First-principles data

MgAg2Zn9 [R-3m] | DFT (r2SCAN) (remark: metallic, and in good metals electrons carry most of the heat) | bulk over shear modulus: 1.77 | longitudinal sound speed: 4.62 km/s | transverse sound speed: 2.62 km/s | mean sound speed: 2.91 km/s | Debye temperature: 349 K | minimum lattice thermal conductivity: 0.89 W/(m K)
Sn3TeSe3 [P2_1/m, No. 11] | r²SCAN+rVV10 (remark: metallic, and in good metals electrons carry most of the heat) | bulk over shear modulus: 2.33 | longitudinal sound speed: 2.95 km/s | transverse sound speed: 1.54 km/s | mean sound speed: 1.73 km/s | Debye temperature: 166 K | minimum lattice thermal conductivity: 0.35 W/(m K)
EuLu2O4 [Pnma, No. 62] | DFT (r2SCAN) | bulk over shear modulus: 1.78 | longitudinal sound speed: 4.92 km/s | transverse sound speed: 2.79 km/s | mean sound speed: 3.10 km/s | Debye temperature: 385 K | minimum lattice thermal conductivity: 1.0 W/(m K)
YSc2Ru3 [P4/mmm, No. 123] | DFT (r2SCAN) (remark: metallic, and in good metals electrons carry most of the heat) | bulk over shear modulus: 2.62 | longitudinal sound speed: 5.22 km/s | transverse sound speed: 2.62 km/s | mean sound speed: 2.94 km/s | Debye temperature: 339 K | minimum lattice thermal conductivity: 0.87 W/(m K)
Ta4Fe4Si7 [I4/mmm, No. 139] | DFT (r2SCAN) (remark: metallic, and in good metals electrons carry most of the heat) | bulk over shear modulus: 1.58 | longitudinal sound speed: 6.29 km/s | transverse sound speed: 3.68 km/s | mean sound speed: 4.09 km/s | Debye temperature: 516 K | minimum lattice thermal conductivity: 1.4 W/(m K)
sodium astatide [Fm-3m, No. 225] | r²SCAN+rVV10 | bulk over shear modulus: 1.78 | longitudinal sound speed: 2.35 km/s | transverse sound speed: 1.33 km/s | mean sound speed: 1.48 km/s | Debye temperature: 134 K | minimum lattice thermal conductivity: 0.26 W/(m K)
ordered Ga0.75Al0.25N [Pm, No. 6] | DFT (r2SCAN) | bulk over shear modulus: 1.70 | longitudinal sound speed: 8.11 km/s | transverse sound speed: 4.66 km/s | mean sound speed: 5.17 km/s | Debye temperature: 690 K | minimum lattice thermal conductivity: 1.9 W/(m K)
RbAuH4 [C2/c, No. 15] | DFT (r2SCAN) | bulk over shear modulus: 2.25 | longitudinal sound speed: 1.98 km/s | transverse sound speed: 1.05 km/s | mean sound speed: 1.17 km/s | Debye temperature: 135 K | minimum lattice thermal conductivity: 0.34 W/(m K)
C5H11CoNO7S [P2_1, No. 4] | r²SCAN+rVV10 | bulk over shear modulus: 2.42 | longitudinal sound speed: 4.53 km/s | transverse sound speed: 2.34 km/s | mean sound speed: 2.62 km/s | Debye temperature: 376 K | minimum lattice thermal conductivity: 1.2 W/(m K)
palladium(II) fluoride [P2_1/c, No. 14] | r²SCAN+rVV10 | bulk over shear modulus: 2.68 | longitudinal sound speed: 3.15 km/s | transverse sound speed: 1.57 km/s | mean sound speed: 1.77 km/s | Debye temperature: 221 K | minimum lattice thermal conductivity: 0.62 W/(m K)
ScZnAlGe2 [P3m1, No. 156] | DFT (r2SCAN) (remark: metallic, and in good metals electrons carry most of the heat) | bulk over shear modulus: 1.67 | longitudinal sound speed: 5.47 km/s | transverse sound speed: 3.16 km/s | mean sound speed: 3.50 km/s | Debye temperature: 392 K | minimum lattice thermal conductivity: 0.92 W/(m K)
Y4NiIn [F-43m] | DFT (r2SCAN) (remark: metallic, and in good metals electrons carry most of the heat) | bulk over shear modulus: 2.41 | longitudinal sound speed: 4.10 km/s | transverse sound speed: 2.12 km/s | mean sound speed: 2.37 km/s | Debye temperature: 238 K | minimum lattice thermal conductivity: 0.53 W/(m K)